First-principles data

| Compound | Symmetry | System | Method | Work function [eV] |
|---|---|---|---|---|
| HfCoAs(112) surface | Pnma | spin polarization neglected | r²SCAN | 4.20 |
| SrAg$_2$Sn$_2$(103) surface | I4/mmm | - | r²SCAN | 3.84 |
| TiPdCu$_2$(001) surface | Pmmn | - | r²SCAN | 4.57 |
| L11 PdPt(01$\bar{1}$5) surface | - | - | r²SCAN | 5.17 |
| CeRh$_2$Au(311) surface | Fm$\bar{3}$m | - | r²SCAN | 3.37 |
| ZnZr8N4 | I4/m | (100) surface | r²SCAN | 3.50 |
| Eu2VO4 | I4/mmm | (114) surface | r²SCAN | 2.78 |
| NbNiAs(210) surface | Pnma | spin polarization neglected | r2SCAN+rVV10 | 4.48 |